First-principles data

| compound | symmetry | theory | result |
|---|---|---|---|
| AlSc₄YN₆ | Pm, No. 6 | DFT-PBE | volume 12 A^3/atom |
| LiCuPO4 | P-1 | DFT-PBE | cell parameter a 5.836 Å; lattice constant b 6.067 Å; lattice parameter c 9.329 Å |